Computed values

HSE06 gives HfZrCS (P-6m2) a formation enthalpy of -1.52 eV/atom.

LDA predicts that MgCN2 (I-4m2) has a formation enthalpy of -0.68 eV/atom. Measurements on MgCN2 (R-3m) find a formation enthalpy of -60.3 kcal/mol (298 K).

MS0 gives orthorhombic Ti2GaB3 (Imm2, No. 44) (remark: doubtful: it includes the strain energy of another functional's geometry) a formation enthalpy of -0.54 eV/atom.

PBEsol gives antiperovskite Y3AlC a formation enthalpy of -0.45 eV/atom.

LDA gives monoclinic HgAsOSe (C2, No. 5) a formation enthalpy of -0.56 eV/atom.

PBEsol gives cubic Co3AgC (Pm-3m, No. 221) a formation enthalpy of 0.21 eV/atom.

PET-OMat-S (machine-learned potential) predicts that orthorhombic ZrPtPdZn (Imm2, No. 44) has a formation enthalpy of -0.78 eV/atom.

OFR2 gives trigonal SrLaZn2Sb2 (P-3m1, No. 164) (remark: doubtful: it includes the strain energy of another functional's geometry) a formation enthalpy of -0.76 eV/atom.

PBEsol gives tetragonal Hf2Au3Rh (P4mm, No. 99) a formation enthalpy of -0.70 eV/atom.

r2SCAN gives GdTi2Mn3 (P4/mmm) (remark: not the ground state; doubtful) a formation enthalpy of -0.02 eV/atom.

PBEsol predicts that orthorhombic Sn3Se4 (Pbam, No. 55) has a formation enthalpy of -0.39 eV/atom.

LDA predicts that monoclinic Bi2AsP5S12 (Pm, No. 6) (remark: doubtful: it includes the strain energy of another functional's geometry) has a formation enthalpy of -0.20 eV/atom.

r2SCAN+SOC predicts that trigonal La3YS6 (P3m1, No. 156) has a formation enthalpy of -2.43 eV/atom.

MACE-MPA-0 (machine-learned potential) predicts that orthorhombic SbInO3 (Pnma, No. 62) has a formation enthalpy of -1.52 eV/atom.

PBEsol predicts that rhombohedral Mg2NH (R-3m, No. 166) has a formation enthalpy of -0.60 eV/atom.

HSE06 gives tetragonal BaZnGaSn2 (I-4m2, No. 119) (remark: doubtful: it includes the strain energy of another functional's geometry) a formation enthalpy of -0.40 eV/atom.